An O vacancy (charge +1; the missing O was bonded to 1 Ga and 3 Zn; nearest metals Ga at 1.6 Å, Zn at 2.0 Å, Zn at 2.7 Å, Zn at 2.8 Å and Ga at 3.6 Å) in amorphous InGaZnO4 was studied in DFT-HSE06 (remark: not checked against measurements; a learned potential made the glass), where its energy relative to the average of the two neighboring charge states (positive if this form is never stable) equals 0.62 eV.